First-principles data

Calculations on [Ta(C₅H₈NO₄)(OH)₄(H₂O)](aq) (octahedral, singlet, ligand bound by 1 carboxyl O, protonated at amine N; ligand, in any protonation state: L-glutamate) with B3LYP-D4/C-PCM with no outer waters yield a d(O–H) of the most positively charged hydrogen of 0.971 Å, a zero point energy E_ZP of 572.9 kJ/mol and a coordination number of tantalum of 6. Calculations on [Co(C₈H₄O₄)(H₂O)₅](aq) (octahedral, quartet, ligand bound by 1 carboxyl O; ligand, in any protonation state: phthalate) with B3LYP-D4/C-PCM with no outer waters yield a d(O–H) of the most positively charged hydrogen of 0.971 Å, a zero point energy E_ZP of 604.9 kJ/mol and a coordination number of cobalt of 6. Calculations on [Sn(C₂H₃O₂)(OH)(H₂O)](aq) (distorted trigonal pyramidal, singlet, ligand bound by 1 carboxyl O; ligand, in any protonation state: acetate) with B3LYP-D4/C-PCM with no outer waters yield a d(O–H) of the most positively charged hydrogen of 0.972 Å, a zero point energy E_ZP of 228.3 kJ/mol and a coordination number of tin of 3. With B3LYP-D4/C-PCM with no outer waters, we obtain for Ce(C₁₀H₁₂N₂O₈)(OH)²⁻ (aq) (roughly pentagonal bipyramidal, doublet, ligand bound by 2 amine N and 4 carboxyl O; ligand, in any protonation state: ethylenediaminetetraacetate) a d(O–H) of the most positively charged hydrogen of 0.966 Å, a zero point energy E_ZP of 645.3 kJ/mol and a coordination number of cerium of 7. Calculations on [NbO(H₂PO₄)₂(OH)(H₂O)₂](aq) (distorted octahedral, singlet, ligand bound by 2 phosphoryl O, protonated at phosphoryl O ×4; ligand, in any protonation state: phosphate) with B3LYP-D4/C-PCM with no outer waters yield a d(O–H) of the most positively charged hydrogen of 0.973 Å, a zero point energy E_ZP of 377.9 kJ/mol and a coordination number of niobium of 6. Calculations on [VO(C₄H₄O₆)(OH)(H₂O)₂](aq) (distorted octahedral, singlet, ligand bound by 1 alcohol O and 1 carboxyl O, protonated at alcohol O and carboxyl O; ligand, in any protonation state: L-tartrate) with B3LYP-D4/C-PCM with no outer waters yield a d(O–H) of the most positively charged hydrogen of 0.973 Å, a zero point energy E_ZP of 420.2 kJ/mol and a coordination number of vanadium of 6. With B3LYP-D4/C-PCM with no outer waters, we obtain for Hf(C₂H₃O₂)₂(OH)₄²⁻ (aq) (distorted pentagonal bipyramidal, singlet, ligand bound by 3 carboxyl O; ligand, in any protonation state: acetate) a d(O–H) of the most positively charged hydrogen of 0.966 Å, a zero point energy E_ZP of 394.0 kJ/mol and a coordination number of hafnium of 7.